r2SCAN meta-GGA gives Zr4IrCu in I422 a ⟨V_Bader⟩(Zr) of 18.4 Å^3, a ⟨V_Bader⟩(Ir) of 25.5 Å^3 and a ⟨V_Bader⟩(Cu) of 17.5 Å^3.
r2SCAN+rVV10 gives La5RhTe4 in I4/mmm a Te 5s PDOS per atom integrated over occupied states of 1.6, a tellurium 5s band centre (filled states only, Fermi level at zero) of -12.04 eV, a Te 5p PDOS per atom integrated over occupied states of 4.4 and a tellurium 5p band centre (filled states only, Fermi level at zero) of -3.78 eV.
r2SCAN meta-GGA predicts that TbAsS in Pnma has an absorption cross section per unit volume of a small sphere in water from 400 to 700 nm of 14 μm²/μm³ and an absorption cross section per unit volume of a small sphere in water from 700 to 1350 nm of 3.4 μm²/μm³.
r2SCAN + spin-orbit coupling predicts that ZnAg2O4 in I41/a, tetragonal has a band gap Eg including spin-orbit coupling (r2SCAN) of 1.05 eV.